Simulation summary

DD-RSH-CAM run on CaF2 [Fm-3m], Ga on Ca's site (remark: this charge state isn't settled) finished: r_min(Ga–F), charge state q = +1 = 1.80 Å, off-centre displacement of the Ga atom at charge +1 = 0.01 Å, r_min(Ga–F), charge state q = -1 = 2.57 Å, off-centre displacement of the Ga atom at charge -1 = 0.01 Å, r_min(Ga–F), charge state q = -4 = 2.50 Å, off-centre displacement of the Ga atom at charge -4 = 0.97 Å